DFT-r2SCAN gives Ba2Zr2Al7Pb [No. 164] a volume of 27.0 Å³/atom.
DFT-HSE06 predicts that CuMgGa2Si3BN8 [No. 7] has a volume of 9.7 Å³/atom.
DFT-r2SCAN gives CdI2-type ZrTe2 a volume of 32.5 Å³/atom.
DFT-r2SCAN predicts that Al7TiTa16O48 [Fmmm] has a volume of 10.8 Å³/atom.
DFT-r2SCAN gives TaIr3Al2 [No. 51] a volume of 14.6 Å³/atom.
optB86b-vdW predicts that Zr2TeI2 [R-3m] has a volume of 27.9 Å³/atom.
r²SCAN+rVV10 gives Sr6Ca3Sn7Se16 [Pm-3n] a volume of 28.2 Å³/atom.
r²SCAN+rVV10 gives Li3TlTiSe4 [No. 62] a volume of 25.7 Å³/atom.
DFT-r2SCAN gives ZrPt8Be4 [No. 139] a volume of 13.7 Å³/atom.
DFT-r2SCAN predicts that La5YIr3 [No. 8] has a volume of 31.9 Å³/atom.
DFT-r2SCAN predicts that Sc4Os2N [No. 227] has a volume of 16.2 Å³/atom.
r²SCAN+rVV10 gives KBi2 [P21/m] a volume of 36.1 Å³/atom.